* β-Si3N4(0001) with 6.0 NH2/nm² and 6.0 NH/nm², band of the antisymmetric C-H stretch of CH3 bonded to C (2 modes per cell) at the reacting site after the step N-H* + Ru(EtCp)(dmpd) → N-Ru(EtCp)* + Hdmpd (dmpd = 2,4-dimethylpentadienyl), 1.5 nm² cell: r²SCAN+rVV10 (remark: not checked against measurements; the product may have lower forms) IR band intensity per simulation cell (electric field along the surface normal) 7.9 km/mol
* amorphous SiO2 with 4.1 OH per nm², band of the symmetric Si-Cl stretch of Cl bonded to Si (one mode per cell) at the reacting site before the step O-SiHCl2* + H2O → O-SiHCl(OH)* + HCl (earlier: SiHCl3 binds at O-H and loses Cl as HCl), 1.5 nm² cell: r²SCAN+rVV10 (remark: not checked against measurements; one small patch, and a learned potential made the glass; less sure, as it couples to atoms that were held) IR band intensity per simulation cell (electric field along the surface normal) 0.0 km/mol